ωB97M-V//ωB97X-D3(BJ) run on gaseous SrI, name: strontium monoiodide finished: Sr(5s) character of the hole left by vertical ionisation = 84 %, I(5p) character of the hole left by vertical ionisation = 5 %, portion of the vertically ionised orbital falling outside the shells occupied in the free atoms = 9 %, root-mean-square (RMS) radius of the orbital from which the electron is removed in vertical ionization = 2.4 Å
ωB97M-V//ωB97X-D3(BJ) run on gaseous Sr(OH), name: hydroxostrontium finished: Sr(5s) character of the hole left by vertical ionisation = 88 %, portion of the vertically ionised orbital falling outside the shells occupied in the free atoms = 11 %, root-mean-square (RMS) radius of the orbital from which the electron is removed in vertical ionization = 2.5 Å